DFT results

* HfSiC2 (P3m1), +1% uniaxial strain parallel to [0001]: r2SCAN volume 13.1 Å³/atom
* Ti5MoCo4 (P4/mmm), biaxial ε∥ = -1.5%, (110) plane: HSE06 volume 13.1 Å³/atom